First-principles data

the aqueous cleavage of the Si-Si bond of Si(SiH3)F2-SiH3 (a cluster model of silicon) by acid hydrolysis with H3O⁺ (3 further explicit waters, etchant at 1 mol/L, an alternative to the lowest path found, associative path) was studied in LC-ωPBE-D3(BJ)/SMD//B3LYP-D4 (remark: this method missed its lab check; probably too high, as the hydronium must stay beside the bond), where its largest free energy barrier at 25 °C measured from the reactants or any preceding minimum equals 164.7 kJ/mol. Within LC-ωPBE-D3(BJ)/SMD//B3LYP-D4, the NH3-assisted Si(OH)3-N(SiH3)2 + H2O reaction (aqueous Si–N cleavage, silicon nitride cluster model) (3 additional explicit water molecules, 1 M etchant, associative pathway, not the lowest path found) (remark: this method missed its lab check; ωB97M-V's Si-N barriers are far below those from measured etch rates) is found to have a largest free energy barrier at 25 °C measured from the reactants or any preceding minimum of 73.9 kJ/mol.